Computed values

When a (010)-oriented surface of Cu1 Ga1 V2 (P2₁/m, No. 11) (thickness t = 6.2 Å) is calculated with HSE06 hybrid DFT, the computed band gap is 0.00 eV.

When Ba1 Ni1 O5 Yb2 (Immm, No. 71) is calculated with DFT-LDA, the computed band gap is 0.00 eV.